Calculated properties

PbCdMg in P4mm by r2SCAN -> width of the hyperbolic range of photon energy 0.00 eV, chroma C* 0.00, lightness L* 93, redness a* 0.00, yellowness b* 0.00, least plasma energy over polarisations 6.13 eV
Ni2Be2Al in I4/mmm by r2SCAN -> width of the hyperbolic range of photon energy 0.00 eV, chroma C* 5, lightness L* 75, redness a* 3, yellowness b* 4, least plasma energy over polarisations 2.36 eV
Pd₂As in P-62m by r2SCAN -> width of the hyperbolic range of photon energy 0.00 eV, chroma C* 7, lightness L* 80, redness a* 0.00, yellowness b* 7, least plasma energy over polarisations 3.84 eV
Cr₂YSi₂C in P4/mmm by r2SCAN -> width of the hyperbolic range of photon energy 0.00 eV, chroma C* 3, lightness L* 74, redness a* -3, yellowness b* 0.00, least plasma energy over polarisations 2.29 eV
ZnPd₂Lu in Fm-3m by r2SCAN -> width of the hyperbolic range of photon energy 0.00 eV, chroma C* 19, lightness L* 78, redness a* -1, yellowness b* 19, least plasma energy over polarisations 7.14 eV
SnZn₂Pt₂Sb in P-4m2 by r²SCAN+rVV10 -> width of the hyperbolic range of photon energy 0.00 eV, chroma C* 24, lightness L* 76, redness a* 14, yellowness b* 19, least plasma energy over polarisations 6.24 eV
Ti₂Bi₂S₅ in P-3m1 by r²SCAN+D4 -> width of the hyperbolic range of photon energy 0.03 eV, chroma C* 4, lightness L* 77, redness a* -4, yellowness b* 2, least plasma energy over polarisations 0.98 eV
In₂AgPd₃Ti₂ in Pn-3m by r2SCAN -> width of the hyperbolic range of photon energy 0.00 eV, chroma C* 7, lightness L* 75, redness a* -7, yellowness b* 3, least plasma energy over polarisations 3.58 eV
D022 Pd₃Nb by r²SCAN+rVV10 -> width of the hyperbolic range of photon energy 0.00 eV, chroma C* 9, lightness L* 79, redness a* 3, yellowness b* -8, least plasma energy over polarisations 3.65 eV
W₄TaSiB₂ in I4/mcm by r2SCAN -> width of the hyperbolic range of photon energy 0.00 eV, chroma C* 5, lightness L* 76, redness a* 3, yellowness b* 4, least plasma energy over polarisations 5.07 eV
Al₃CuPd₂Lu₃ in P-62m by r2SCAN -> width of the hyperbolic range of photon energy 0.00 eV, chroma C* 4, lightness L* 79, redness a* -3, yellowness b* 2, least plasma energy over polarisations 3.93 eV
PtLi₂ in P6/mmm by r2SCAN -> width of the hyperbolic range of photon energy 0.43 eV, chroma C* 2, lightness L* 80, redness a* -2, yellowness b* -1, least plasma energy over polarisations 3.94 eV
BiYTe in P4/nmm by r2SCAN -> width of the hyperbolic range of photon energy 1.40 eV, chroma C* 9, lightness L* 65, redness a* 3, yellowness b* -9, least plasma energy over polarisations 0.98 eV
tsumoite (BiTe) by r2SCAN -> width of the hyperbolic range of photon energy 0.00 eV, chroma C* 5, lightness L* 85, redness a* -1, yellowness b* -5, share of sunlight that a flat surface absorbs 41 %
beta-LiAl in Fd-3m by r2SCAN -> width of the hyperbolic range of photon energy 0.00 eV, chroma C* 5, lightness L* 84, redness a* 2, yellowness b* -4, least plasma energy over polarisations 2.61 eV
Pt₂RbB₂ in I4/mmm by r2SCAN -> width of the hyperbolic range of photon energy 0.79 eV, chroma C* 30, lightness L* 73, redness a* -4, yellowness b* 30, least plasma energy over polarisations 1.25 eV
pyrite-type NiAs₂ in Pa-3 by r2SCAN -> width of the hyperbolic range of photon energy 0.00 eV, chroma C* 1, lightness L* 82, redness a* -1, yellowness b* 0.00, least plasma energy over polarisations 2.38 eV
Zn₅Li₄Si₃ in P-6m2 by r²SCAN+rVV10 -> width of the hyperbolic range of photon energy 0.00 eV, chroma C* 4, lightness L* 79, redness a* 1, yellowness b* -4, least plasma energy over polarisations 3.76 eV
Al₂PtBa in Cmcm by r2SCAN -> width of the hyperbolic range of photon energy 0.00 eV, chroma C* 13, lightness L* 74, redness a* 1, yellowness b* 13, least plasma energy over polarisations 2.50 eV
PdAsS in Pca2₁ by r2SCAN -> width of the hyperbolic range of photon energy 0.00 eV, chroma C* 5, lightness L* 73, redness a* 4, yellowness b* 3, least plasma energy over polarisations 2.90 eV
Hg₈PtSr in P4/mmm by r2SCAN -> width of the hyperbolic range of photon energy 0.00 eV, chroma C* 7, lightness L* 80, redness a* 7, yellowness b* 1, least plasma energy over polarisations 5.14 eV
Al₅Zn₃Au₄ in P-42m by r2SCAN -> width of the hyperbolic range of photon energy 0.00 eV, chroma C* 37, lightness L* 91, redness a* -7, yellowness b* 36, least plasma energy over polarisations 7.13 eV
PbNb2CCl2 in P-3m1 by r²SCAN+rVV10 -> width of the hyperbolic range of photon energy 0.28 eV, chroma C* 5, lightness L* 75, redness a* 3, yellowness b* -3, least plasma energy over polarisations 1.34 eV
BeNiHf₂Si₂ in P-6m2 by r2SCAN -> width of the hyperbolic range of photon energy 0.00 eV, chroma C* 1, lightness L* 71, redness a* 1, yellowness b* 1, least plasma energy over polarisations 3.81 eV
AuMg₂ in Pnma by r2SCAN -> width of the hyperbolic range of photon energy 0.00 eV, chroma C* 4, lightness L* 91, redness a* -1, yellowness b* 4, least plasma energy over polarisations 6.55 eV
TaSi2 in I4/mmm by r2SCAN -> width of the hyperbolic range of photon energy 0.00 eV, chroma C* 3, lightness L* 74, redness a* 1, yellowness b* 3, least plasma energy over polarisations 5.04 eV
Ir₂SrB₂ in Fddd by r2SCAN -> width of the hyperbolic range of photon energy 0.00 eV, chroma C* 1, lightness L* 70, redness a* 0.00, yellowness b* -1, least plasma energy over polarisations 1.90 eV
Al₂Ti in I4₁/amd by r2SCAN -> width of the hyperbolic range of photon energy 0.00 eV, chroma C* 5, lightness L* 78, redness a* -1, yellowness b* 5, least plasma energy over polarisations 2.70 eV
Mg₂LuB₆ in P6/mmm by r2SCAN -> width of the hyperbolic range of photon energy 0.00 eV, chroma C* 5, lightness L* 73, redness a* 0.00, yellowness b* 5, least plasma energy over polarisations 3.74 eV
tetragonal CuZr₂ by r2SCAN -> width of the hyperbolic range of photon energy 0.00 eV, chroma C* 6, lightness L* 81, redness a* -3, yellowness b* -5, least plasma energy over polarisations 3.49 eV
Cu3Au-type InZr₃ by r2SCAN -> width of the hyperbolic range of photon energy 0.00 eV, chroma C* 3, lightness L* 80, redness a* -2, yellowness b* 2, least plasma energy over polarisations 3.75 eV
ZnPt₅As in P4/mmm by r2SCAN -> width of the hyperbolic range of photon energy 0.00 eV, chroma C* 2, lightness L* 86, redness a* 0.00, yellowness b* 1, least plasma energy over polarisations 4.27 eV